Simulation summary

single W atom on free-standing monolayer 1H-MoS2 with a V_MoS3 vacancy complex (one Mo and three neighbouring S, cut from the upper face) by rev-vdW-DF2 on r2SCAN+rVV10 geometries (remark: the same calculation in r2SCAN+rVV10 missed its lab check) => E_sheet + E_free atom − E_sheet+atom at the most stable site 9.56 eV, ΔETS for atom permeation, referenced to the gas-phase atom -9.10 eV, energy at the most stable site relative to an adatom on the pristine sheet -7.42 eV, transition-state energy for passing through the sheet, relative to an adatom on the pristine sheet -6.97 eV
a-InGaZnO4 obtained at a quenching rate of 3 K ps⁻¹, Ga atom (bonded to 4 O; 3.43 Å from the defect) at an O vacancy holding one H (charge +1; as H on metal; the missing O was bonded to 2 In and 1 Ga; nearest metals Ga at 1.8 Å, In at 2.0 Å, In at 2.4 Å, Zn at 3.2 Å and Zn at 3.3 Å) by HSE06 on r2SCAN geometries (remark: such values missed their lab check; a learned potential made the glass; the sign means little, as η is near 1) => ⁷¹Ga quadrupole coupling constant (C_Q) 17.3 MHz
the Si adatom on Si/Ta-terminated CuAl2-type Ta2Si(110), ideal cut, lowest-energy termination by r2SCAN + transition-state theory with r2SCAN vibrations (remark: this method missed its lab check on pure metals' adatoms; this ideal face wouldn't be stable in equilibrium) => log10 of the defect diffusion coefficient along [001] in cm²/s at 300 °C -11.6
electron-impact fragmentation of Fe(CO)3(OH2) gas into the anion Fe(CO)3⁻ and the cation H2O⁺ by ωB97M-V//ωB97X-D3(BJ) (remark: not checked against measurements; a ground state's spin is unsure) => thermodynamic threshold (T = 0 K) 11.88 eV
gaseous ZrS, name: zirconium monosulfide by B2GP-PLYP-D3(BJ)//ωB97X-D3(BJ) (remark: a ground state's spin is unsure) => singlet–triplet electronic energy gap (ET − ES) 0.03 eV
reaction Mo((CH3)3CN)2(N(CH3)2)2* → Mo((CH3)3CN)2(CH3NCH2)(N(CH3)2)* + H* on Mo(110) precovered with 24.0 B per nm², surface cell area 1.75 nm² by harmonic transition-state theory on rev-vdW-DF2 (remark: this method missed its lab check on clean surfaces' barriers; the barrier may be too high, as the path starts above the reactants' lowest state; the search may have missed a lower arrangement of the layer) => log10 of the forward rate coefficient in s⁻¹ at 200 °C -3.5, log10 of the forward rate coefficient in s⁻¹ at 300 °C -0.6, log10 of the forward rate coefficient in s⁻¹ at 400 °C 1.4, log10(k_rev/s⁻¹) at 300 °C, per site at unit coverages -3.2, log10 of the fraction of gas-phase collisions with the surface that lead to reaction at 300 °C 0.0
gaseous NbH4, name: niobium tetrahydride by ωB97X-D3(BJ) => zero-point vibrational energy 0.624 eV, lowest normal-mode frequency (harmonic) 407 1/cm, highest harmonic frequency ω_max 1901 1/cm
gas-phase dissociative electron attachment e⁻ + PPhCl2 → PCl2 + Ph⁻ by PBE0-D3(BJ)//ωB97X-D3(BJ) (remark: not checked against measurements) => thermodynamic threshold (T = 0 K) 2.38 eV
aluminum- and fluorine-doped Hf0.5Zr0.5O2 in the nonpolar Pbcn o-phase (12.5% of cation sites and 6.25% of anion sites, respectively), fully relaxed Hf14Zr14Al4O60F4 supercell, one special quasi-random structure by r2SCAN+rVV10 => mean Bader net atomic charge on aluminum 2.61 e, mean Bader net atomic charge on hafnium 2.73 e, mean Bader net atomic charge on zirconium 2.70 e, mean Bader net atomic charge on oxygen -1.38 e, mean Bader net atomic charge on fluorine -0.87 e
hydroxylated monoclinic HfO2(-111) surface (2.3 terminal OH/nm², 2.3 bridging OH/nm²), N atom (bonded to 2 C and Si; accepting an H bond from O) of intact adsorbed SiH3(NiPr2), coverage 0.76 × 10¹⁴ cm⁻² by PBEsol ΔSCF on r2SCAN+rVV10 geometries (remark: its lab check passed, but had no case like this) => N 1s BE (vs. E_vac of the adsorbate-free surface, one-point calibration to experiment) 403.14 eV
free-standing Hf0.5Zr0.5O2 slab (parent phase: polar orthorhombic Pca21, orientation: (001), cation layers: 6), polar axis ∥ c, alternating Hf/Zr planes, 2 × (O → 2 F) per face per 26 Å², +/− faces from as-cut P by r2SCAN+rVV10 (remark: not checked against measurements; the film left that phase as it relaxed, and what it became depends on the search) => layer-averaged bond length for cation layer 1 (layer 1 at the positive polar face) 2.086 Å, layer-averaged bond length for cation layer 2 (layer 1 at the positive polar face) 2.120 Å, layer-averaged bond length for cation layer 3 (layer 1 at the positive polar face) 2.117 Å, layer-averaged bond length for cation layer 4 (layer 1 at the positive polar face) 2.117 Å, layer-averaged bond length for cation layer 5 (layer 1 at the positive polar face) 2.120 Å, layer-averaged bond length for cation layer 6 (layer 1 at the positive polar face) 2.086 Å
thermal ALD of ruthenium on Ru(10-15) with ruthenocene as the precursor and HCOOH as the co-reactant, doses: 10 Pa for 2 s then 100 Pa for 10 s, with 5 s purges by a mean-field microkinetic model on optB88-vdW//rev-vdW-DF2 (worse than guessing on published processes) (remark: this model missed its lab check; every site acts as a step edge in the model; the precursor already loosens a ligand as it lands; the model has no sink for the precursor's carbon, so any that stays limits growth; no growth of Ru; that may be false, as this functional puts deposition too far uphill) => net Ru GPC at 200 °C 0.00 atoms/nm²
amorphous In-Ga oxide (In:Ga = 1:1), H atom (neighbours In at 2.44 Å (which has 5 O); nearest O at 2.69 and 2.73 Å; H at 0.760 Å) at an O vacancy holding two H (charge +1; as H2; the missing O was bonded to 1 In and 2 Ga; nearest metals Ga at 1.8 Å, In at 2.1 Å, Ga at 3.0 Å, Ga at 3.0 Å and Ga at 3.2 Å) by HSE06 on r2SCAN geometries (remark: not checked against measurements; a learned potential made the glass; it may ionize in a larger cell; this form is never the stable one in HSE06) => isotropic ¹H HFCC -8.1 MHz, ¹H A-tensor principal value (smallest by absolute value) 6.9 MHz, intermediate-magnitude principal value of the ¹H hyperfine tensor -15.0 MHz, principal ¹H hyperfine coupling constant of greatest magnitude -16.2 MHz
the gas-phase reaction TaCl4(iPr-amd) → TaCl4 + iPr-amd, iPr-amd: N,N'-diisopropylacetamidinato by a collision-limit estimate on ωB97M(2)//PBE0-D3(BJ) (remark: not checked against measurements) => log₁₀ of the upper-bound high-pressure-limit rate coefficient in s⁻¹ at 200 °C -23.7, log₁₀ of the upper-bound high-pressure-limit rate coefficient in s⁻¹ at 300 °C -15.9, log₁₀ of the upper-bound high-pressure-limit rate coefficient in s⁻¹ at 400 °C -10.4
amorphous In-Ga-Zn oxide (In:Ga:Zn = 3:1:1), Zn atom (bonded to 5 O; 3.69 Å from the defect) at an O vacancy holding one H (charge +1; as H on metal; the missing O was bonded to 2 In and 1 Zn; nearest metals In at 1.8 Å, Zn at 1.9 Å, In at 2.1 Å, In at 3.3 Å and Zn at 3.4 Å) by DFT-r2SCAN (remark: such values missed their lab check; a learned potential made the glass; includes a lasting rearrangement of the glass; the sign means little, as η is near 1) => ⁶⁷Zn C_Q -13.0 MHz, quadrupolar asymmetry parameter ηQ 0.94
P42/nmc-phase ZrO2 with 12.5% Mo cation substitution compensated by vacancies on 6.25% of the cation sites, fully relaxed Zr26Mo4O64 supercell, one special quasi-random structure by DFT-HSE06 (remark: not checked against measurements; the tetragonal cell is distorted, and is tetragonal only on average) => ε∞ (mean) 4.74